Compound; Symmetry; Method; Remark; min. optical phonon freq. at Γ (imag. as negative) [cm^-1]
FePt2Ni2; R3m; PET-OMat-S (machine-learned potential); -; 48.78
Cd₆S₂Se₃Te; #157; MACE-MPA-0 (machine-learned potential); -; 36.24
Pt₅Pd₄; #71; EAM (force field); -; 66.33
CaPd₂GeSi; #107; PET-OMAD-S (machine-learned potential); -; 102.8
Sc₄GeS₃; #139; PBEsol; -; 119.8
CuSbTe; Pnma; r²SCAN; -; 31.61
Ca2Ni2Zn; Immm; PET-OMat-S (machine-learned potential); -; 116.6
BaGeP2; I-42d; PET-OMAD-S (machine-learned potential); -; 66.14
CuAuSn; F-43m; PET-MAD-S 1.6 (machine-learned potential); -; 94.32
Zr₂TiNbN₄; #187; PET-MAD-S 1.6 (machine-learned potential); -; 117.4
RhGaO4; I41md; PBEsol; -; 125.7
Ta₃Mo₄; #139; EAM (force field); -; 73.38
Ni2Cu7; P-31m; PET-OMat-S (machine-learned potential); -; 105.4
Ti₄InGa; #12; SevenNet-0 (machine-learned potential); doubtful: it relaxed to a cell whose proportions differ from the given one's by over 8%; 34.28
BaAs₂Te₂Se₆; #2; PET-OMat-S (machine-learned potential); -; 29.42
V₃SiC; #62; PET-OMAD-S (machine-learned potential); -; 115.7